Computed values

Ag substituting for Cu (site 1 of 2) in Cu3PSe4 [Pmn21] (1 in 12) was studied in PBEsol, where its substitutional energy equals 0.2 eV.